Simulation summary

hydroxylated monoclinic HfO2(-111), with 2.3 terminal OH and 2.3 bridging OH per nm², reaction Hf(NMe2)4 → HfC6H18N3* + C2H6N(H)* (in which the surface's O-H bond parts, with what it took from the surface in brackets; Hf(NMe2)4 = tetrakis(dimethylamido)hafnium), 1.31 nm² cell, gas at 10 Pa by transition-state theory on ωB97M-V//r2SCAN+rVV10 (remark: r2SCAN+rVV10 missed its lab check on sticking probabilities; with estimated vibrations) → base-10 logarithm of the unimolecular rate constant from the adsorbed state in s⁻¹ at 250 °C 0.4
methylated amorphous SiO₂ with 2.8 × 10¹⁴ Si-CH₃/cm² and 1.4 × 10¹⁴ OH/cm² (SiOCH model), reaction O-H* + HfCp2Cl2 → O-Hf(C5H5)Cl2* + CpH (HfCp2Cl2 = dichlorobis(cyclopentadienyl)hafnium), 10 Pa gas pressure, 1.45 nm² cell by transition-state theory on optB88-vdW//r2SCAN+rVV10 (remark: r2SCAN+rVV10 missed its lab check on sticking probabilities; a lower path may exist; one patch of a glass that a learned potential made; the slab may have a lower form; with estimated vibrations) → base-10 logarithm of the unimolecular rate constant from the adsorbed state in s⁻¹ at 250 °C 1.6
amorphous Ta₂O₅ surface with an OH density of 4.7 nm⁻², reaction SiMe3(NMe2) → SiMe3* + NMe2* (SiMe3(NMe2) = (dimethylamino)trimethylsilane), 10 Pa gas pressure, 1.27 nm² cell by transition-state theory on optB88-vdW//r2SCAN+rVV10 (remark: r2SCAN+rVV10 missed its lab check on sticking probabilities; one patch of a glass that a learned potential made; the slab has a lower form; with estimated vibrations) → base-10 logarithm of the unimolecular rate constant from the adsorbed state in s⁻¹ at 250 °C 5.7
NH₂/NH-terminated amorphous Si₃N₄ (4.3 NH₂/nm², 4.3 NH/nm²), reaction N-H* + SiHCl3 → N-SiCl3* + H2, 10 Pa gas pressure, 1.16 nm² cell by transition-state theory on rev-vdW-DF2//r2SCAN+rVV10 (remark: this method missed its lab check on sticking probabilities; includes a surface proton's move; its edge-sharing tetrahedra may be unusually reactive; one patch of a glass that a learned potential made; other bonds change too; the slab has a lower form; with estimated vibrations) → base-10 logarithm of the unimolecular rate constant from the adsorbed state in s⁻¹ at 250 °C 4.2
clean (0001) surface of ruthenium, reaction [C2H5S]* + Hf(NMe2)4 → NMe2* + [C2H5S]Hf(NMe2)3 (Hf(NMe2)4 = tetrakis(dimethylamido)hafnium) at a full inhibitor layer of ethanethiol (bound by EtSH → C2H5S* + ½ H2; 6.3 per nm²), 10 Pa gas pressure, 1.57 nm² cell by transition-state theory on optB88-vdW//r2SCAN+rVV10 (remark: not checked against measurements; an inhibitor lifts off the surface, over an unknown barrier; from a constrained structure, not a true saddle; with estimated vibrations) → base-10 logarithm of the unimolecular rate constant from the adsorbed state in s⁻¹ at 250 °C -33.5
amorphous TiO₂ surface with an OH density of 4.1 nm⁻², reaction [C2H3O2]* + MoCl5 → Cl* + [C2H3O2]MoCl4* at a full inhibitor layer of acetic acid (bound by AcOH + OH* → C2H3O2* + H2O; 4.1 per nm²), less one molecule per cell,, 10 Pa gas pressure, 1.46 nm² cell by transition-state theory on rev-vdW-DF2//r2SCAN+rVV10 (remark: not checked against measurements; an unconfirmed saddle; one patch of a glass that a learned potential made; other bonds change too; with estimated vibrations) → base-10 logarithm of the unimolecular rate constant from the adsorbed state in s⁻¹ at 400 °C 5.3
clean (110) surface of molybdenum, reaction Mo(NtBu)2(NMe2)2 → Mo(NtBu)(NMe2)2* + NtBu* (Mo(NtBu)2(NMe2)2 = bis(tert-butylimido)bis(dimethylamido)molybdenum) at a full inhibitor layer of pyridine (bound by pyridine → C5H4N* + ½ H2; 4.6 per nm²), less one molecule per cell,, 10 Pa gas pressure, 1.54 nm² cell by transition-state theory on rev-vdW-DF2//r2SCAN+rVV10 (remark: not checked against measurements; from a constrained structure, not a true saddle; its electronic state is in doubt; the inhibitors move aside, over an unknown barrier; with estimated vibrations) → base-10 logarithm of the unimolecular rate constant from the adsorbed state in s⁻¹ at 250 °C -38.2
clean (110) surface of tungsten, reaction HfCp(NMe2)3 → C11H22HfN3* + H* (by C-H scission; HfCp(NMe2)3 = (cyclopentadienyl)tris(dimethylamido)hafnium) at a full inhibitor layer of thiophene (bound by thiophene → C4H4S*; 2.7 per nm²), less one molecule per cell,, 10 Pa gas pressure, 1.48 nm² cell by transition-state theory on optB88-vdW//r2SCAN+rVV10 (remark: not checked against measurements; from a constrained structure, not a true saddle; its electronic state is in doubt; the true top may be higher; with estimated vibrations) → base-10 logarithm of the unimolecular rate constant from the adsorbed state in s⁻¹ at 250 °C 8.6, log10 of the backward rate constant (s⁻¹) at 250 °C 4.8, log10 γ (γ = reaction probability per collision) at 250 °C -0.7
pristine (100) surface of TiN, reaction Ru(tmm)(CO)3 → Ru(tmm)(CO)2* + CO* (Ru(tmm)(CO)3 = tricarbonyl(trimethylenemethane)ruthenium) at a full inhibitor layer of 1,2,4-triazole (bound by triazole → C2H2N3* + ½ H2; 5.6 per nm²), 10 Pa gas pressure, 1.78 nm² cell by transition-state theory on optB88-vdW//r2SCAN+rVV10 (remark: not checked against measurements; from a constrained structure, not a true saddle; with estimated vibrations) → base-10 logarithm of the unimolecular rate constant from the adsorbed state in s⁻¹ at 250 °C -28.5
amorphous Al₂O₃ surface with an OH density of 7.2 nm⁻², reaction O-[C3H9Si]* + MoO2Cl2 → O-MoOCl2(O[C3H9Si])* at a full inhibitor layer of hexamethyldisilazane (bound by SiMe3(NHSiMe3) + H* → SiC3H9* + SiC3H11N; 2.7 per nm²), 10 Pa gas pressure, 1.11 nm² cell by transition-state theory on ωB97M-V//r2SCAN+rVV10 (remark: not checked against measurements; one patch of a glass that a learned potential made; the slab has a lower form; with estimated vibrations) → base-10 logarithm of the unimolecular rate constant from the adsorbed state in s⁻¹ at 400 °C 1.7
hydroxylated monoclinic ZrO2(-111), with 4.5 bridging OH per nm², reaction O-H* + RuCpEt(CO)2 → O-Ru(C5H5)(CO)2* + C2H6 (RuCpEt(CO)2 = dicarbonyl(cyclopentadienyl)(ethyl)ruthenium), 1.33 nm² cell, gas at 10 Pa by transition-state theory on rev-vdW-DF2//r2SCAN+rVV10 (remark: this method missed its lab check on sticking probabilities; the saddle may be that of another motion; with estimated vibrations) → base-10 logarithm of the unimolecular rate constant from the adsorbed state in s⁻¹ at 250 °C -1.7
clean (111) surface of copper, reaction Ru(EtCp)(dmpd) → Ru(dmpd)* + EtCp* (Ru(EtCp)(dmpd) = (2,4-dimethylpentadienyl)(ethylcyclopentadienyl)ruthenium), 10 Pa gas pressure, 0.88 nm² cell by transition-state theory on optB88-vdW//r2SCAN+rVV10 (remark: r2SCAN+rVV10 missed its lab check on sticking probabilities; crowded by its periodic images; the saddle covers only part of the step; with estimated vibrations) → base-10 logarithm of the unimolecular rate constant from the adsorbed state in s⁻¹ at 250 °C -1.8